Simulation summary

* orthorhombic AlY$_{4}$S$_{3}$ (#65), neutral yttrium-site vacancy (V$_{\mathrm{Y}}$) (next to 2 Al and 4 S), 32-atom cell, from the pure elements: MACE-MPA-0 (machine-learned potential) defect formation energy 1.9 eV
* La2TiIr4P3 (P-4m2), neutral Ti-on-Ir antisite (site 3 of 3), 30-atom cell, from the pure elements: DFT (PBEsol) defect formation energy 2.6 eV
* NbMo3As6 (Cm), neutral Nb-on-Mo antisite (next to 6 As, 3 Mo and 2 Nb), 30-atom cell, from the pure elements: hybrid DFT (HSE06) (remark: doubtful: it includes the strain energy of another functional's geometry) defect formation energy -0.6 eV
* monoclinic TiHfMg$_{2}$N$_{4}$ (#10), neutral titanium-site vacancy (V$_{\mathrm{Ti}}$), 32-atom cell, from the pure elements: hybrid DFT (HSE06) (remark: doubtful: it includes the strain energy of another functional's geometry) defect formation energy 12.0 eV
* Ti4InSnC2 (P-6m2), neutral Ti-on-In antisite, 32-atom cell, from the pure elements: DFT (r2SCAN) defect formation energy 1.3 eV
* rhombohedral AlB$_{3}$P$_{4}$ (#160), neutral boron-site vacancy (V$_{\mathrm{B}}$) (site 2 of 3), 32-atom cell, from the pure elements: DFT (LDA) (remark: doubtful: it includes the strain energy of another functional's geometry) defect formation energy 3.3 eV
* cubic Pt$_{7}$Ir (#225), neutral platinum-on-iridium antisite defect (Pt$_{\mathrm{Ir}}$), 32-atom cell, Ir-rich: hybrid DFT (HSE06) (remark: doubtful: it includes the strain energy of another functional's geometry) defect formation energy -0.6 eV
* Cs2TiP2 (Ibam), neutral H interstitial, 30-atom cell, from the pure elements: DFT (r2SCAN) defect formation energy 0.5 eV
* HfZr2 (P6/mmm), neutral Hf interstitial, 36-atom cell, Zr-rich: N12 (remark: doubtful: it includes the strain energy of another functional's geometry) defect formation energy 4.5 eV
* tetragonal Fe$_{2}$Ge$_{3}$ (#116), neutral iron-site vacancy (V$_{\mathrm{Fe}}$) (site 2 of 3), 40-atom cell, Ge-rich: hybrid DFT (HSE06) (remark: doubtful: it includes the strain energy of another functional's geometry) defect formation energy 1.9 eV
* rhombohedral Sn$_{2}$In$_{2}$AuSb (#166), neutral tin self-interstitial (Sn$_{\mathrm{i}}$), 24-atom cell, from the pure elements: MS-B86bl (remark: doubtful: it includes the strain energy of another functional's geometry) defect formation energy 0.4 eV
* monoclinic Sr$_{2}$Nb$_{2}$O$_{7}$ (strontium pyroniobate) (#12), neutral oxygen-site vacancy (V$_{\mathrm{O}}$) (2-fold site), 33-atom cell, from the pure elements: r2SCAN+D3(BJ) defect formation energy 5.9 eV